CaCu6O6F2 in R-3m | DFT (r2SCAN) | largest atomic moment 0.45 μB | magnetisation 0.00 T | size of the spin polarisation at Fermi level 100 % | lead of parallel spins over the best other order -31 meV per magnetic atom
8-manganese tetraphosphide, chromium on the manganese site | r2SCAN, against HSE06's band edges | defect's donor level, below the conduction-band bottom 0.68 eV | defect's deepest level, from the nearer band edge 0.68 eV | defect's acceptor level, above the valence-band top 1.05 eV | defect's classical barrier to capture 3.24 eV | peak energy of the acceptor's emission 0.98 eV
Be2Pt3 (10-10) surface in P-3m1, No. 164 | DFT (r2SCAN) | work function 4.90 eV
CaSc2Rh4Ge3 in P-4m2 | DFT (r2SCAN) | volume 17.8 Å³/atom
CsHg2Br5 in P21/m, (001) surface | r2SCAN+rVV10 (remark: about 0.3 eV more on a face of like energy) | semilocal electron affinity 4.44 eV | semilocal ionisation energy 6.65 eV
rock-salt TaC in Fm-3m, (111) surface | RPBE | adsorption energy of CO by RPBE -2.34 eV
MnScSi in P-62m, No. 189 | DFT (r2SCAN) | density 4.30 g/cm³ | energy above competing phases 8 meV/atom | cohesive energy 4.65 eV/atom | states at Fermi level 0.56 per eV per atom; vs experiment: density = 4.44 g/cm³ (Fe2P type, X-ray density, X-ray diffraction)
AlAuLa in Pnma, No. 62 | DFT (r2SCAN) | volume 23.1 Å³/atom
InMg2AgSe4 in Cm, No. 8 | DFT (r2SCAN) | density 4.49 g/cm³ | energy above competing phases 26 meV/atom | cohesive energy 3.33 eV/atom
CrFe8Li16B7O32 in C2, No. 5 | hybrid DFT (HSE06) | theoretical band gap 2.01 eV
In2Mg3Se6 (10-10) surface in R3, No. 146 | r2SCAN+rVV10 | surface energy 0.58 J/m2
Zr8O2N3 in C2/m, No. 12 | DFT (r2SCAN) | surface energy of the lowest termination of the easiest face 1.44 J/m² | work function of the lowest termination of the easiest face 4.19 eV